According to r2SCAN+U, Fe13O30Ti7 (P1) has a largest atomic magnetic moment of 3.90 Bohr magnetons, a magnetization of 0.09 T and a lowest energy among non-FM spin configurations, referenced to FM of -85 meV per magnetic atom. At the r2SCAN+rVV10 level, Ba6F26Mg7 (Immm) shows a total magnetic moment per atom of 0.00 Bohr magnetons per atom. According to RPA, on RPBE's structures, the (110) surface plane of Bi4NiRh (P2/m) (sites: 1) has an O adsorption energy (RPA) of 1.27 eV, an E_ads^RPA(OH) of 0.76 eV and a RPA adsorption energy of O relative to that of OH of 0.51 eV. According to PBEsol against the same mixture relaxed again, Al3C3Cr (P6_3/mmc) (compare: mixture) has a PBEsol energy relative to the mixture of competing phases of 98 meV per atom. According to r2SCAN0, Ba3O19V6 (P1) has a theoretical smallest direct band-gap energy Eg,dir of 4.50 eV, a crystallographic density Dx of 4.01 g/cc and a formation energy ΔEcp relative to the most competing phases of 45 meV per atom. According to DFT (PBEsol), the (10-12) surface plane of GaHfPd2 (P6_3/mmc) has a surface energy of 1.79 J/m². According to DFT (r2SCAN), the (001) surface plane of Cu17Ge2Ni (Pmm2) (remark: on the Ni2Cu2Ge side of (001), next to Ni) has a dissociative adsorption barrier of gas-phase H2O (r2SCAN) of 0.35 eV, a r²SCAN barrier height ΔE‡ for dissociating adsorbed H2O of 0.92 eV and a r2SCAN transition-state energy for H2O dissociation of 0.35 eV. At the DFT (r2SCAN) level, Hf16Mg15N32Pd (I-4m2) shows an average volume per atom of 11.2 A^3/atom. At the hybrid DFT (HSE06) level, TlLa2O2 (I4/mmm) shows a theoretical smallest direct band-gap energy Eg,dir of 0.34 eV. According to DFT (r2SCAN), AsSeZr2 (P6_3/mmc) has a formation energy from the elements of -1.37 eV atom⁻¹. At the DFT (r2SCAN) level, AlFe2 (P-3m1) shows a total magnetic moment per atom of 1.60 Bohr magnetons per atom. At the DFT (r2SCAN) level, the (10-11) surface plane of LiORb (P6_3/mmc) shows an EA (semi-local DFT) of -1.74 eV and a semilocal IP of 1.26 eV. According to DFT (r2SCAN), CsBaI3 (Pnma) has an average volume per atom of 55.4 A^3/atom. At the DFT (r2SCAN) level, the (112) surface plane of MoPt5Si (P4/mmm) shows a surface energy of 1.56 J/m². According to DFT (r2SCAN), the (331) surface of cubic Cu2Se (Fm-3m) has a surface energy of 0.04 J/m². At the DFT (PBEsol) level, Al2MgN4Pb4Zr8 (Pm) shows a rigidity modulus of 47 GPa and a modulus of elasticity of 121 GPa. At the r2SCAN+rVV10 level, F6HgSc2 (Fd-3m) shows a crystallographic density Dx of 4.22 g/cc and a cohesive energy (E_coh) of 5.35 eV atom⁻¹. At the DFT (r2SCAN) level, La3N8Th2Ti2 (I4mm) shows a formation energy from the elements of -1.74 eV atom⁻¹. At the r2SCAN+rVV10 level, LiScSe2 (R-3m) shows a total magnetic moment per atom of 0.00 Bohr magnetons per atom. According to r2SCAN+DMFT at 600 K with a fixed double counting, paramagnetic, MnNiSi (Pnma) (double counting: fixed, kelvin: 600) has a paramagnetic DMFT band gap of 0.0 eV, a largest long-lived local moment along one axis in paramagnetic DMFT of 2.42 Bohr magnetons and a largest single-axis instantaneous local moment from dynamical mean-field theory of 2.88 Bohr magnetons. At the DFT (r2SCAN) level, the (211) surface plane of IrNb3 (Pm-3n) shows a surface energy of 2.82 J/m². At the DFT (r2SCAN) level, Co5MnPt4 (P2_1/m) shows a formation energy from the elements of -0.20 eV atom⁻¹. At the hybrid DFT (HSE06) level, Ag24AlF48GdRh6 (P1) shows a theoretical smallest direct band-gap energy Eg,dir of 2.62 eV. At the DFT (r2SCAN) level, Ti3O (P-31c) shows a crystallographic density Dx of 4.91 g/cc, a formation energy ΔEcp relative to the most competing phases of 6 meV per atom, a cohesive energy (E_coh) of 5.75 eV atom⁻¹ and an electronic DOS g(EF) of 0.53 per eV per atom.